Computed values

LuCuS2 (P3m1), (10-13) surface, ending in half a plane of Cu over S by DFT-r2SCAN => average surface energy 0.66 J m⁻², average of the principal surface stresses (mean of both faces, tension positive) 0.4 N/m
Y₂MnCrO₆ (1 0 -1) surface (P2₁/c), 2 O termination above O by r²SCAN+U => average surface energy 1.48 J m⁻², average of the principal surface stresses (mean of both faces, tension positive) 1.2 N/m
La₂Rh₅B₄ (0 0 1) surface (Fmmm), 2 B termination above La and, on the other side, 3 Rh termination above 2 B by DFT-r2SCAN => average surface energy 2.10 J m⁻², average of the principal surface stresses (mean of both faces, tension positive) 1.1 N/m
Ba₄Si₂Te₅Se₃ (0 0 1) surface (P1), Ba termination above Te by r²SCAN+rVV10 => average surface energy 0.43 J m⁻², average of the principal surface stresses (mean of both faces, tension positive) 0.3 N/m
inverse Heusler Mn2RhGa (F-43m), (111) surface, ending in Mn over Ga and, on the other side, ending in Mn over Rh by DFT-r2SCAN => average surface energy 1.62 J m⁻², average of the principal surface stresses (mean of both faces, tension positive) 1.7 N/m
4Hb-tantalum diselenide (0001) surface (P6₃/mmc), Se termination above Ta by r²SCAN+rVV10 => average surface energy 0.21 J m⁻², cleavage energy 26.3 meV/Å², average of the principal surface stresses (mean of both faces, tension positive) 0.0 N/m
ThCr2Si2-type LaCo₂P₂ (0 0 1) surface (I4/mmm), P termination above 2 Co and, on the other side, La termination above P by DFT-r2SCAN => average surface energy 1.28 J m⁻², average of the principal surface stresses (mean of both faces, tension positive) 0.1 N/m
TbV₄Fe₈ (1 1 0) surface (I4/mmm), 2 Fe termination above 2 V and, on the other side, TbFe₂ termination above 2 Fe by DFT-r2SCAN => average surface energy 2.24 J m⁻², average of the principal surface stresses (mean of both faces, tension positive) 1.5 N/m
HoRh₂Si₂ (1 0 1) surface (I4/mmm), Rh termination above Si and, on the other side, Ho termination above Rh by DFT-r2SCAN => average surface energy 2.11 J m⁻², average of the principal surface stresses (mean of both faces, tension positive) 0.9 N/m
Y3SbO7 (Cmcm), (110) surface, ending in half a plane of O over 2 O and Y and, on the other side, ending in half a plane of O over 3 O by DFT-r2SCAN => average surface energy 1.32 J m⁻², occupied surface-state level above the bulk VBM 0.62 eV, unoccupied surface-state depth (Ec − Ess) 0.57 eV, average of the principal surface stresses (mean of both faces, tension positive) 1.9 N/m
Ni₂AlO₄ (1 1 1) surface (Fd-3m), Ni termination above Al and, on the other side, Al termination above 4 O by DFT-r2SCAN => average surface energy 2.04 J m⁻², average of the principal surface stresses (mean of both faces, tension positive) -1.3 N/m
ZnTi₆N₄ (0 0 1) surface (Cmcm), Ti termination above N and, on the other side, ZnTi termination above Ti by DFT-r2SCAN => average surface energy 2.18 J m⁻², average of the principal surface stresses (mean of both faces, tension positive) 4.2 N/m